{"compound": "orthorhombic Ba₃P₂", "space_group": "Pnma, #62", "method": "r2SCAN+rVV10", "V/N [Å^3/atom]": 34.8}